Relaxed structures from a DFT study of these cases:
- N on Si's site with added H near the interface of pseudomorphic Si0.75Ge0.25 on Si(001)
- N on Si's site near the interface of pseudomorphic Si0.75Ge0.25 on Si(001)

They can include metastable forms and reference structures, such as a clean host or a free molecule. Learned potentials proposed many of the starting structures, and made any amorphous part.

A periodic cell (Ge30HNSi209, charge -1, net moment 1 μB), relaxed in r2SCAN:
241
Lattice="12.174 0 0 0 12.174 0 0 0 32.9198" pbc="T T T"
Si 7.942 0.605 0.7
Si 11.606 1.859 0.703
Si 3.068 3.039 0.726
Si 6.708 4.293 0.704
Ge 10.39 5.481 0.734
Si 1.862 6.707 0.746
Si 5.49 7.934 0.728
Ge 9.147 9.155 0.715
Ge 0.672 10.316 0.696
Si 4.298 11.574 0.729
Ge 0.076 0.031 2.092
Si 3.697 1.225 2.098
Ge 7.342 2.45 2.097
Si 11.038 3.636 2.125
Si 2.442 4.857 2.081
Si 6.132 6.113 2.072
Si 9.793 7.336 2.112
Si 4.885 9.753 2.111
Si 8.498 10.988 2.107
Si 1.278 8.519 2.15
Si 7.953 6.746 3.418
Si 1.916 0.618 3.499
Si 5.504 1.808 3.485
Si 9.216 3.042 3.462
Si 0.674 4.261 3.514
Ge 4.276 5.497 3.465
Si 11.614 7.909 3.487
Si 3.087 9.192 3.532
Si 6.69 10.37 3.492
Ge 10.369 11.561 3.474
Si 9.822 1.247 4.842
Ge 8.606 4.922 4.802
Si 7.319 8.522 4.804
Si 11.005 9.72 4.843
Si 6.119 0.025 4.881
Ge 4.914 3.63 4.914
Si 0.044 6.09 4.86
Si 3.637 7.331 4.853
Si 2.542 11.05 4.928
Ge 1.329 2.42 4.951
Si 8.001 0.645 6.145
Si 6.797 4.312 6.195
Si 10.42 5.489 6.248
Si 1.849 6.691 6.234
Ge 5.501 7.873 6.219
Ge 9.151 9.1 6.218
Ge 0.652 10.378 6.243
Si 11.594 1.833 6.274
Si 3.161 3.009 6.432
Si 4.336 11.732 6.371
Si 7.54 2.511 7.442
Si 11.031 3.678 7.622
Si 2.456 4.885 7.626
Si 6.101 6.027 7.627
Si 9.725 7.259 7.622
Si 1.215 8.493 7.594
Ge 4.872 9.768 7.6
Ge 8.532 11.011 7.611
Si 12.171 0.025 7.653
Si 3.788 1.288 8.009
H 6.387 2.132 8.275
Si 1.802 0.591 9.04
Si 9.206 3.087 8.961
Si 0.652 4.262 9.009
Si 4.314 5.274 8.982
Si 7.887 6.703 8.975
Ge 11.552 7.915 9.008
Ge 3.02 9.075 9.019
Si 6.641 10.495 8.977
Si 10.361 11.589 9.029
N 4.822 1.679 9.44
Ge 5.849 0.209 10.314
Si 9.68 1.238 10.342
Si 4.761 3.275 10.271
Si 8.446 4.852 10.328
Si 1.192 2.422 10.388
Si 0.004 6.06 10.382
Ge 3.674 7.146 10.398
Ge 7.257 8.594 10.361
Si 10.917 9.759 10.408
Si 2.332 10.919 10.396
Si 6.603 4.129 11.626
Si 7.827 0.692 11.691
Ge 10.279 5.501 11.724
Ge 11.518 1.789 11.757
Si 2.979 3.019 11.785
Si 1.789 6.647 11.788
Si 5.475 7.852 11.775
Si 9.093 9.169 11.765
Si 0.557 10.315 11.783
Ge 4.136 11.545 11.801
Si 7.288 2.458 13.123
Si 6.052 5.982 13.066
Si 9.656 7.333 13.121
Si 1.208 8.499 13.121
Si 8.44 11.004 13.077
Si 3.548 1.216 13.176
Ge 10.914 3.66 13.179
Si 2.412 4.848 13.155
Ge 4.845 9.675 13.181
Si 12.138 12.125 13.159
Si 1.77 0.557 14.537
Ge 5.439 1.817 14.515
Si 9.057 3.069 14.537
Si 0.609 4.246 14.523
Si 4.243 5.463 14.502
Si 7.856 6.654 14.472
Ge 11.514 7.929 14.497
Si 6.696 10.35 14.525
Si 10.278 11.562 14.475
Si 2.981 9.091 14.551
Ge 9.683 1.214 15.899
Ge 1.191 2.411 15.924
Si 4.845 3.672 15.909
Si 8.48 4.883 15.899
Ge 12.159 6.064 15.924
Si 3.636 7.278 15.892
Si 7.279 8.494 15.856
Si 10.894 9.77 15.886
Si 2.394 10.926 15.904
Si 6.053 12.14 15.91
Si 5.46 7.912 17.246
Si 9.093 9.108 17.247
Si 7.849 0.584 17.293
Si 11.52 1.818 17.312
Si 3.049 3.047 17.291
Si 6.669 4.267 17.27
Si 10.295 5.458 17.287
Si 1.838 6.691 17.293
Si 0.559 10.347 17.259
Si 4.223 11.546 17.263
Si 3.641 1.206 18.634
Si 7.275 2.434 18.635
Si 6.068 6.094 18.63
Si 9.717 7.301 18.632
Si 1.196 8.524 18.627
Si 4.848 9.728 18.625
Si 8.49 10.931 18.631
Si 12.148 12.162 18.645
Si 10.922 3.648 18.656
Si 2.423 4.864 18.653
Si 1.81 0.605 19.996
Si 5.461 1.821 20.004
Si 9.101 3.033 20.009
Si 0.589 4.258 20.004
Si 4.251 5.481 20.005
Si 7.894 6.696 19.998
Si 11.549 7.906 19.992
Si 3.024 9.131 19.993
Si 6.671 10.335 19.999
Si 10.321 11.548 19.997
Si 9.722 1.205 21.362
Si 1.205 2.431 21.362
Si 4.859 3.652 21.364
Si 8.505 4.869 21.362
Si 12.162 6.087 21.363
Si 3.639 7.308 21.362
Si 7.29 8.518 21.367
Si 10.945 9.73 21.361
Si 2.427 10.957 21.361
Si 6.078 12.169 21.362
Si 7.903 0.601 22.728
Si 11.554 1.82 22.722
Si 3.033 3.044 22.724
Si 6.686 4.259 22.728
Si 10.337 5.475 22.723
Si 1.816 6.697 22.725
Si 5.466 7.912 22.728
Si 9.121 9.126 22.727
Si 0.6 10.346 22.721
Si 4.253 11.565 22.725
Si 12.171 -0.001 24.087
Si 3.65 1.22 24.086
Si 7.303 2.432 24.088
Si 10.952 3.65 24.086
Si 2.43 4.872 24.086
Si 6.082 6.087 24.089
Si 9.736 7.301 24.088
Si 1.214 8.524 24.087
Si 4.868 9.741 24.088
Si 8.521 10.954 24.092
Si 1.826 0.612 25.448
Si 5.478 1.826 25.449
Si 0.607 4.263 25.448
Si 4.26 5.478 25.449
Si 3.044 9.133 25.449
Si 9.131 3.042 25.451
Si 7.914 6.693 25.452
Si 11.564 7.914 25.451
Si 6.696 10.346 25.452
Si 10.349 11.567 25.454
Si 6.093 0.001 26.812
Si 9.748 1.222 26.818
Si 1.225 2.442 26.812
Si 4.877 3.654 26.811
Si 8.527 4.868 26.815
Si 0.005 6.09 26.814
Si 3.659 7.307 26.809
Si 7.314 8.521 26.813
Si 10.964 9.741 26.814
Si 2.442 10.963 26.81
Si 7.92 0.611 28.176
Si 11.578 1.837 28.178
Si 3.055 3.049 28.174
Si 6.702 4.259 28.178
Si 10.355 5.478 28.177
Si 1.836 6.702 28.173
Si 5.49 7.909 28.171
Si 9.14 9.134 28.178
Si 0.62 10.354 28.172
Si 4.27 11.568 28.175
Si 0.023 0.01 29.533
Si 3.671 1.226 29.537
Si 7.318 2.436 29.544
Si 2.455 4.88 29.535
Si 6.097 6.086 29.541
Si 9.75 7.306 29.538
Si 1.237 8.531 29.536
Si 4.889 9.738 29.527
Si 8.538 10.963 29.541
Si 10.976 3.662 29.551
Si 1.851 0.615 30.898
Si 5.494 1.831 30.91
Si 9.146 3.045 30.907
Si 0.64 4.278 30.906
Si 4.274 5.486 30.911
Si 7.924 6.698 30.901
Si 11.584 7.917 30.89
Si 3.075 9.128 30.895
Si 6.709 10.352 30.897
Si 10.373 11.584 30.893
Si 10.983 9.752 32.229
Si 2.507 10.968 32.244
Si 6.112 0.002 32.268
Si 9.772 1.225 32.275
Si 1.253 2.446 32.261
Si 4.883 3.659 32.275
Si 8.529 4.871 32.26
Si 0.055 6.116 32.265
Si 3.673 7.313 32.283
Si 7.295 8.521 32.256

A periodic cell (Ge30HNSi209), relaxed in r2SCAN:
241
Lattice="12.174 0 0 0 12.174 0 0 0 32.9198" pbc="T T T"
Si 7.886 0.592 0.704
Si 11.52 1.849 0.703
Si 3.011 3.025 0.723
Si 6.652 4.277 0.703
Ge 10.302 5.466 0.72
Si 1.802 6.66 0.707
Si 5.45 7.917 0.728
Ge 0.581 10.306 0.713
Si 4.242 11.558 0.729
Ge 9.09 9.114 0.751
Ge 12.11 0.024 2.111
Si 3.626 1.207 2.094
Ge 7.271 2.434 2.101
Si 10.91 3.627 2.114
Si 2.383 4.84 2.08
Si 6.079 6.093 2.079
Si 1.184 8.449 2.093
Si 4.83 9.733 2.104
Si 8.438 10.972 2.109
Si 9.705 7.271 2.159
Si 0.547 4.277 3.444
Si 2.993 9.089 3.437
Si 1.808 0.597 3.453
Si 5.435 1.786 3.485
Si 9.112 3.02 3.509
Ge 4.232 5.477 3.469
Si 7.868 6.659 3.499
Si 11.548 7.879 3.486
Si 6.644 10.354 3.488
Ge 10.23 11.587 3.562
Ge 1.119 2.426 4.827
Si 7.27 8.507 4.803
Si 10.934 9.697 4.833
Si 2.382 10.916 4.759
Si 6.045 0.001 4.878
Ge 4.841 3.603 4.918
Si 12.153 6.066 4.871
Si 3.59 7.311 4.854
Si 9.596 1.267 4.986
Ge 8.467 4.81 4.951
Si 4.162 11.536 6.107
Si 2.933 3.033 6.222
Si 1.814 6.656 6.242
Ge 5.461 7.892 6.219
Ge 9.108 9.074 6.212
Ge 0.582 10.341 6.221
Si 11.479 1.822 6.276
Si 10.358 5.458 6.274
Si 7.744 0.701 6.386
Si 6.637 4.16 6.418
Si 3.432 1.118 7.431
Si 12.107 0.004 7.625
Si 2.45 4.84 7.628
Si 6.082 6.072 7.634
Si 9.717 7.259 7.633
Si 1.208 8.484 7.585
Ge 4.853 9.807 7.591
Ge 8.52 10.979 7.609
Si 10.971 3.657 7.651
Si 7.162 2.424 8.01
H 4.623 1.447 8.235
Si 1.762 0.574 8.954
Si 9.164 3.081 9.046
Si 0.639 4.253 9.01
Si 4.343 5.291 8.984
Si 7.894 6.715 8.992
Ge 11.562 7.916 9.009
Ge 3.028 9.078 9.001
Si 6.66 10.514 8.976
Si 10.342 11.582 9.031
N 6.105 2.125 9.442
Ge 6.205 0.34 10.316
Si 1.323 2.429 10.337
Si 5.186 3.427 10.277
Si 2.411 10.966 10.342
Si 9.799 1.252 10.389
Si 8.537 4.918 10.386
Si 0.068 6.079 10.383
Ge 3.721 7.171 10.393
Ge 7.299 8.624 10.365
Si 10.976 9.778 10.408
Si 3.212 2.998 11.637
Ge 4.274 11.693 11.661
Si 8.03 0.689 11.819
Ge 11.671 1.81 11.752
Si 6.763 4.298 11.784
Ge 10.378 5.542 11.752
Si 1.859 6.662 11.781
Si 5.525 7.896 11.775
Si 9.157 9.191 11.772
Si 0.648 10.348 11.761
Si 3.646 1.258 13.144
Si 2.552 4.824 13.063
Si 9.733 7.369 13.138
Si 1.284 8.527 13.106
Ge 4.925 9.784 13.101
Si 7.388 2.499 13.159
Ge 11.009 3.672 13.171
Si 6.138 6.104 13.161
Si 8.565 10.995 13.155
Si 0.057 12.139 13.163
Si 1.867 0.586 14.517
Ge 5.519 1.849 14.516
Si 0.734 4.253 14.472
Si 4.303 5.491 14.502
Si 7.95 6.724 14.528
Ge 11.598 7.966 14.499
Si 3.07 9.153 14.503
Si 6.757 10.38 14.529
Si 10.394 11.574 14.516
Si 9.159 3.096 14.559
Ge 9.761 1.232 15.916
Ge 1.267 2.431 15.909
Si 4.908 3.698 15.909
Si 8.556 4.912 15.911
Ge 0.077 6.073 15.885
Si 3.696 7.325 15.863
Si 7.341 8.546 15.89
Si 10.983 9.785 15.917
Si 2.468 10.955 15.892
Si 6.116 12.168 15.912
Si 5.511 7.93 17.246
Si 7.911 0.606 17.296
Si 11.597 1.843 17.312
Si 3.111 3.069 17.289
Si 6.731 4.288 17.27
Si 10.381 5.481 17.275
Si 1.901 6.727 17.275
Si 9.159 9.148 17.266
Si 0.641 10.373 17.269
Si 4.284 11.568 17.264
Si 0.03 0.01 18.65
Si 3.687 1.225 18.635
Si 7.322 2.452 18.636
Si 2.473 4.89 18.64
Si 6.112 6.109 18.629
Si 9.773 7.318 18.626
Si 1.248 8.541 18.631
Si 4.892 9.744 18.627
Si 8.54 10.959 18.646
Si 10.977 3.668 18.653
Si 1.856 0.623 20.002
Si 5.502 1.835 20.005
Si 9.146 3.052 20.005
Si 0.637 4.281 19.999
Si 4.292 5.494 20.004
Si 7.94 6.71 19.99
Si 11.592 7.926 19.993
Si 3.067 9.144 19.999
Si 6.711 10.35 20.001
Si 10.369 11.572 20.002
Si 6.104 0.004 21.363
Si 9.752 1.223 21.364
Si 1.235 2.448 21.36
Si 4.885 3.661 21.365
Si 8.533 4.88 21.36
Si 0.016 6.1 21.362
Si 3.667 7.316 21.364
Si 7.319 8.525 21.363
Si 10.972 9.745 21.362
Si 2.454 10.967 21.364
Si 7.926 0.611 22.727
Si 11.579 1.835 22.722
Si 3.055 3.054 22.726
Si 6.708 4.268 22.727
Si 10.359 5.486 22.721
Si 1.838 6.706 22.726
Si 5.491 7.919 22.726
Si 9.143 9.135 22.725
Si 0.622 10.357 22.723
Si 4.275 11.574 22.727
Si 0.005 0.006 24.087
Si 3.656 1.224 24.087
Si 7.309 2.436 24.087
Si 10.96 3.657 24.086
Si 2.437 4.876 24.089
Si 6.089 6.09 24.09
Si 9.743 7.307 24.088
Si 1.221 8.529 24.088
Si 4.875 9.743 24.088
Si 8.527 10.958 24.09
Si 5.479 1.829 25.449
Si 9.132 3.044 25.449
Si 3.045 9.136 25.45
Si 1.827 0.614 25.451
Si 0.608 4.265 25.451
Si 4.26 5.482 25.451
Si 7.914 6.697 25.451
Si 11.566 7.917 25.451
Si 6.697 10.349 25.451
Si 10.351 11.568 25.451
Si 6.077 -0.001 26.813
Si 9.732 1.216 26.815
Si 1.21 2.437 26.816
Si 4.861 3.652 26.811
Si 8.513 4.866 26.811
Si 12.166 6.088 26.815
Si 3.643 7.307 26.811
Si 7.298 8.521 26.813
Si 10.951 9.74 26.815
Si 2.429 10.96 26.813
Si 7.899 0.606 28.174
Si 11.556 1.823 28.178
Si 3.035 3.044 28.176
Si 6.682 4.258 28.174
Si 10.335 5.472 28.173
Si 1.817 6.698 28.176
Si 5.466 7.912 28.171
Si 9.121 9.13 28.176
Si 0.602 10.347 28.176
Si 4.249 11.566 28.18
Si 3.633 1.218 29.544
Si 7.279 2.428 29.537
Si 10.937 3.645 29.541
Si 2.419 4.869 29.538
Si 6.062 6.082 29.533
Si 9.717 7.295 29.533
Si 1.204 8.52 29.542
Si 4.853 9.733 29.537
Si 8.502 10.954 29.539
Si 12.159 12.167 29.542
Si 1.806 0.605 30.908
Si 5.455 1.823 30.911
Si 9.101 3.034 30.896
Si 0.593 4.253 30.897
Si 4.239 5.477 30.907
Si 7.882 6.694 30.891
Si 11.543 7.899 30.89
Si 3.031 9.124 30.908
Si 6.673 10.344 30.902
Si 10.327 11.561 30.9
Si 8.462 4.859 32.242
Si 10.917 9.717 32.241
Si 9.709 1.211 32.265
Si 1.189 2.43 32.271
Si 4.831 3.648 32.274
Si 12.162 6.078 32.252
Si 3.63 7.298 32.281
Si 7.253 8.508 32.26
Si 2.437 10.957 32.263
Si 6.06 12.165 32.271

A periodic cell (Ge30HNSi209, charge -2), relaxed in r2SCAN:
241
Lattice="12.174 0 0 0 12.174 0 0 0 32.9198" pbc="T T T"
Si 7.941 0.596 0.682
Si 11.582 1.853 0.706
Si 3.052 3.038 0.713
Si 6.703 4.292 0.686
Ge 10.363 5.474 0.73
Si 1.835 6.696 0.708
Si 5.489 7.938 0.673
Ge 9.16 9.12 0.695
Ge 0.645 10.31 0.706
Si 4.282 11.566 0.716
Si 6.139 6.14 2.023
Ge 0.033 0.027 2.109
Si 3.677 1.221 2.081
Ge 7.341 2.446 2.074
Si 10.995 3.632 2.125
Si 2.411 4.864 2.055
Si 9.768 7.309 2.136
Si 1.252 8.485 2.13
Si 4.868 9.726 2.073
Si 8.526 10.962 2.057
Si 5.5 1.803 3.441
Ge 4.267 5.566 3.371
Si 6.726 10.304 3.388
Si 1.887 0.622 3.485
Si 9.185 3.024 3.491
Si 0.633 4.269 3.488
Si 7.924 6.702 3.451
Si 11.599 7.895 3.499
Si 3.061 9.158 3.493
Ge 10.323 11.563 3.514
Si 6.182 12.123 4.725
Ge 4.895 3.711 4.763
Si 7.313 8.512 4.8
Si 9.748 1.243 4.918
Ge 1.259 2.436 4.916
Ge 8.524 4.861 4.873
Si 0.009 6.066 4.881
Si 3.624 7.328 4.854
Si 11.012 9.717 4.857
Si 2.529 11.014 4.858
Si 4.412 11.653 6.139
Si 7.884 0.62 6.198
Si 3.152 3.094 6.23
Si 1.829 6.672 6.245
Ge 5.486 7.9 6.23
Ge 9.155 9.085 6.217
Si 11.56 1.816 6.306
Si 6.683 4.189 6.255
Si 10.37 5.44 6.269
Ge 0.665 10.403 6.251
Si 4.354 1.467 7.437
Si 6.847 2.224 7.58
Si 2.397 4.835 7.63
Si 6.06 6.019 7.609
Si 9.709 7.234 7.627
Si 1.222 8.506 7.594
Ge 4.925 9.834 7.62
Ge 8.552 10.976 7.632
Si 0.125 0.073 7.71
Si 10.802 3.589 7.668
N 3.502 1.126 8.809
Si 8.833 2.911 8.953
Si 0.525 4.223 8.996
Si 4.221 5.461 8.996
Si 7.877 6.623 8.976
Ge 11.547 7.919 9.003
Ge 3.009 9.198 9.006
Si 10.421 11.602 9.022
Si 6.722 10.414 9.069
Si 1.945 0.674 9.18
H 5.338 2.597 9.73
Ge 6.069 0.274 10.148
Si 8.415 4.79 10.337
Si 9.642 1.191 10.373
Si 1.152 2.47 10.432
Si 0.001 6.062 10.372
Ge 3.641 7.301 10.399
Ge 7.294 8.495 10.361
Si 10.934 9.765 10.413
Si 4.801 3.751 10.489
Si 2.34 10.958 10.468
Ge 10.277 5.477 11.704
Ge 4.296 11.621 11.668
Si 7.852 0.563 11.753
Ge 11.486 1.808 11.766
Si 2.977 3.068 11.793
Si 6.652 4.297 11.817
Si 1.786 6.673 11.784
Si 5.482 7.89 11.801
Si 9.11 9.156 11.773
Si 0.566 10.307 11.815
Si 3.596 1.219 13.115
Si 7.296 2.424 13.104
Si 9.672 7.322 13.12
Ge 10.899 3.664 13.201
Si 2.413 4.878 13.171
Si 6.075 6.099 13.197
Si 1.206 8.499 13.152
Ge 4.862 9.761 13.151
Si 8.505 10.971 13.156
Si 12.136 12.134 13.161
Si 1.807 0.569 14.491
Ge 5.446 1.831 14.508
Si 9.037 3.069 14.544
Si 0.607 4.263 14.529
Si 4.236 5.489 14.542
Si 7.894 6.719 14.545
Ge 11.519 7.918 14.518
Si 3.015 9.11 14.535
Si 6.71 10.351 14.548
Si 10.324 11.54 14.525
Ge 9.694 1.218 15.906
Ge 1.211 2.41 15.901
Si 4.851 3.677 15.915
Si 8.482 4.888 15.915
Ge 12.16 6.063 15.947
Si 3.638 7.307 15.911
Si 7.3 8.535 15.917
Si 10.928 9.76 15.925
Si 2.408 10.94 15.886
Si 6.064 12.155 15.91
Si 7.857 0.595 17.299
Si 11.539 1.824 17.302
Si 3.054 3.051 17.29
Si 6.669 4.277 17.282
Si 10.296 5.457 17.305
Si 1.843 6.703 17.307
Si 5.468 7.919 17.269
Si 9.116 9.133 17.288
Si 0.594 10.349 17.271
Si 4.232 11.555 17.258
Si 3.645 1.211 18.634
Si 7.281 2.441 18.64
Si 6.068 6.098 18.646
Si 9.722 7.304 18.648
Si 1.21 8.531 18.646
Si 4.852 9.741 18.634
Si 12.159 12.168 18.644
Si 10.933 3.645 18.66
Si 2.429 4.867 18.655
Si 8.5 10.953 18.653
Si 1.817 0.609 19.997
Si 5.464 1.824 20.005
Si 9.108 3.035 20.011
Si 0.595 4.262 20.006
Si 4.252 5.481 20.014
Si 7.896 6.7 20.008
Si 11.556 7.912 20.001
Si 3.035 9.134 20.006
Si 6.676 10.344 20.007
Si 10.334 11.562 20.006
Si 6.079 0 21.366
Si 9.728 1.213 21.37
Si 1.209 2.434 21.362
Si 4.862 3.651 21.368
Si 8.51 4.869 21.365
Si 12.167 6.089 21.366
Si 3.643 7.308 21.369
Si 7.291 8.523 21.371
Si 10.947 9.737 21.365
Si 2.429 10.962 21.365
Si 7.905 0.603 22.73
Si 11.558 1.826 22.724
Si 3.035 3.044 22.725
Si 6.689 4.258 22.729
Si 10.341 5.478 22.723
Si 1.819 6.698 22.728
Si 5.47 7.912 22.732
Si 9.122 9.13 22.728
Si 0.602 10.349 22.723
Si 4.254 11.568 22.727
Si 12.17 0.001 24.086
Si 3.649 1.22 24.087
Si 7.303 2.432 24.088
Si 10.955 3.654 24.085
Si 2.432 4.871 24.086
Si 6.085 6.085 24.089
Si 9.736 7.303 24.086
Si 1.214 8.525 24.087
Si 4.866 9.742 24.088
Si 8.519 10.956 24.092
Si 1.824 0.611 25.446
Si 5.477 1.825 25.448
Si 9.131 3.043 25.446
Si 0.608 4.262 25.447
Si 4.26 5.476 25.447
Si 7.913 6.693 25.448
Si 11.563 7.914 25.447
Si 3.042 9.133 25.447
Si 6.693 10.347 25.45
Si 10.348 11.568 25.449
Si 6.089 0.001 26.811
Si 9.745 1.222 26.811
Si 1.221 2.438 26.808
Si 4.872 3.651 26.809
Si 8.523 4.866 26.809
Si 0.003 6.089 26.808
Si 3.657 7.305 26.803
Si 7.309 8.522 26.808
Si 10.96 9.742 26.808
Si 2.439 10.961 26.806
Si 7.917 0.614 28.168
Si 11.573 1.831 28.173
Si 3.049 3.042 28.17
Si 6.698 4.257 28.171
Si 10.351 5.475 28.167
Si 1.835 6.696 28.163
Si 5.484 7.91 28.164
Si 9.135 9.136 28.167
Si 0.617 10.35 28.165
Si 4.263 11.568 28.172
Si 0.017 0.003 29.527
Si 3.661 1.221 29.537
Si 7.309 2.434 29.537
Si 10.967 3.657 29.538
Si 2.443 4.871 29.527
Si 6.089 6.085 29.528
Si 9.744 7.305 29.52
Si 1.235 8.524 29.521
Si 4.882 9.737 29.522
Si 8.535 10.967 29.528
Si 1.837 0.609 30.898
Si 5.485 1.828 30.905
Si 9.14 3.042 30.894
Si 0.625 4.267 30.897
Si 4.265 5.477 30.894
Si 7.917 6.698 30.88
Si 11.58 7.907 30.867
Si 3.062 9.127 30.887
Si 6.707 10.359 30.88
Si 10.368 11.573 30.886
Si 8.517 4.872 32.24
Si 0.027 6.104 32.247
Si 7.3 8.527 32.227
Si 10.985 9.731 32.213
Si 2.485 10.959 32.245
Si 9.765 1.22 32.26
Si 1.232 2.439 32.26
Si 4.872 3.658 32.266
Si 3.659 7.302 32.258
Si 6.103 12.172 32.261
